First-principles data

At the a study of an altermagnet's splitting in HSE06 (with r²SCAN's k-mesh correction) level, NaFeO2 (Pna21) shows an average altermagnetic spin splitting (HSE06) of 0.024 eV.
According to r²SCAN+U, La2MgO6V (P21/c, no. 14) has a maximum local magnetic moment of 0.78 μB, a saturation magnetisation μ_0M_s of 0.10 T and an energy of the lowest non-ferromagnetic order relative to the ferromagnetic state of 2 meV per magnetic atom.
According to r2SCAN meta-GGA, In4KPt3 (P4/mmm, no. 123) has a K0 of 87 GPa.
At the r2SCAN meta-GGA level, CuSb2 (Pa-3) shows an enthalpy of formation of 0.10 eV/atom.
At the r²SCAN+U level, Cr2F11K4Mg (Pmma, no. 51) (remark: the magnetic order is undecided) shows a maximum local magnetic moment of 2.94 μB, a saturation magnetisation μ_0M_s of 0.31 T and an energy of the lowest non-ferromagnetic order relative to the ferromagnetic state of 0.0 meV per magnetic atom.
According to r²SCAN+rVV10, (NO2)BiF6 (Cmmm) has an energy required to liberate one O2 molecule of 1.87 eV per molecule and a first-step weight loss due to O2 release of 8.7 %.
According to r2SCAN meta-GGA, Co2MnNb (Fm-3m, no. 225) has a maximum local magnetic moment of 3.57 μB, a saturation magnetisation μ_0M_s of 1.33 T, an absolute spin polarisation at the Fermi level of 87 % and an energy of the lowest non-ferromagnetic order relative to the ferromagnetic state of 100 meV per magnetic atom.
According to r2SCAN meta-GGA, CuO5Pb4 (P21/m, no. 11) has a maximum local magnetic moment of 0.53 μB, a saturation magnetisation μ_0M_s of 0.00 T and an energy of the lowest non-ferromagnetic order relative to the ferromagnetic state of -114.7 meV per magnetic atom.
At the r2SCAN meta-GGA level, Mn3NaO12Ti4 (Im-3, no. 204) shows an enthalpy of formation of -2.80 eV/atom.
According to r2SCAN meta-GGA, calcium superoxide (I4/mcm, no. 140) has a calculated band gap of 0.41 eV.
At the r2SCAN meta-GGA level, YbAuBi (F-43m) shows an enthalpy of formation of -0.81 eV/atom.
At the r2SCAN meta-GGA level, MgTiPt2As2 (R3m) shows a magnetic moment per atom of 0.00 μB/atom.
At the r²SCAN+U level, Mn2RhTiO6 (P1) shows a magnetic moment per atom of 0.00 μB/atom.
At the r²SCAN+D4 level, (C2H6O)(Cl2) (P21/m, no. 11) shows a magnetic moment per atom of 0.00 μB/atom.
According to r2SCAN meta-GGA, AlI3La3 (Pm-3m, no. 221) has an enthalpy of formation of -1.21 eV/atom.
According to r²SCAN+U, F6NiTl (P-1, no. 2) (remark: the magnetic order is undecided) has a maximum local magnetic moment of 0.94 μB, a saturation magnetisation μ_0M_s of 0.11 T and an energy of the lowest non-ferromagnetic order relative to the ferromagnetic state of 0.0 meV per magnetic atom.
At the r²SCAN+rVV10 level, Sr2N (R-3m) shows a mean atomic volume of 29.3 Å3/atom.
At the r2SCAN meta-GGA level, MoZn3 (Pm-3m, no. 221) shows an enthalpy of formation of -0.08 eV/atom.
At the r2SCAN meta-GGA level, AuF5Mg (P-1, no. 2) shows an enthalpy of formation of -2.31 eV/atom.
According to r²SCAN, for the best-conducting or the mean polarisation, B2C2Y (P4/mbm, no. 127) (wavelength: 633, thickness: 10) has a lowest plasmon energy for the electric field along the most conductive direction or averaged over directions of 1.66 eV.
According to mBJ, Ba2BiInS5 (Cmc21, no. 36) has a band gap calculated with the modified Becke–Johnson potential of 2.23 eV. When it is measured, the band gap is 1.55 eV.
According to r2SCAN meta-GGA, LuSiTi (P4/nmm, no. 129) has a magnetic moment per atom of 0.18 μB/atom.
At the r²SCAN+rVV10 level, boron trioxide (P21/m, no. 11) shows a K0 of 38 GPa. Experiment gives B2O3 (amorphous) a bulk modulus of 12.1 GPa (293 K).
At the r²SCAN+U level, Ba3MoO9Tc2 (C2/m, no. 12) shows a density of 7.07 g/cc and an E_compound − E_competing phases of 8 meV per atom.